DFT results

With r2SCAN meta-GGA, we obtain for Co₃NiSi₈ [C2/m] a D(E) averaged from about 0.4 eV below to about 0.4 eV above EF of 0.244 states/eV per atom.